{"compound": "GaFeNi2", "space_group": "P4/mmm", "method": "r2SCAN meta-GGA", "enthalpy of formation [eV per atom]": -0.21}